Formula  Space group  System  Method  Work function [eV]  observed
TaNiP  Pnma  (210) face, spin-restricted  r2SCAN meta-GGA  4.43  -
Sc₅Bi₄Te  I4/m  (001) face  r2SCAN+rVV10  3.87  -
VPd3  Pm-3m  (111) surface  r2SCAN meta-GGA  4.70  -
Sc₃HgS  Pnma  (111) face  r2SCAN+rVV10  3.14  -
V₄Ga₂CN  P3̄m1  (101̄0) face  r2SCAN meta-GGA  4.11  -
Ti6TaRe2  C2/m  (001) surface  r2SCAN meta-GGA  3.57  -
ZrCu₆Si₂  P4/mmm  (111) face  r2SCAN meta-GGA  4.40  -
RhPt₃  I4/mmm  (112) face  r2SCAN meta-GGA  5.52  -
NdPd₂Ge  Pnma  (100) face  r2SCAN meta-GGA  2.78  -
Ti₄VSi₃  I4/mcm  (210) face  r2SCAN meta-GGA  4.10  -
Nb4CrSi3  I4/mcm  (111) surface  r2SCAN meta-GGA  4.24  -
LaPd₂Ga₂  P4/nmm  (112) face  r2SCAN meta-GGA  3.72  -
NbCuAl2  P4/mmm  (212) surface  r2SCAN meta-GGA  4.35  -
CaZn  Pm-3m  (110) surface  r2SCAN+rVV10  3.18  -
rhombohedral mercury  -  (101̄4) face  r2SCAN+rVV10  4.46  Hg (solid, R-3m): work function 4.49 eV
Y₂MgNi₂  P4/mbm  (111) face, spin-restricted  r2SCAN meta-GGA  3.37  -